First-principles data

Formula & Symmetry & Case & Theory & Bader charge of N (one atom 3.3 Å from the defect's centre) [e] & Bader charge of Si (one atom 3.4 Å from the defect's centre) [e] & Bader charge of Si (mean over 2 atoms 4.2 Å from the defect's centre) [e] \\
\hline
β-Si3N4 & P63/m & C on Si's site next to P on Si's site, charge +1 & r2SCAN & -2.26 & 3.08 & 3.07 \\